[r2SCAN] V2CP MAX phase: formation energy = -0.81 eV per atom
[PET-OMat-S (machine-learned potential)] TaWN2 in P3m1: formation energy = -0.42 eV per atom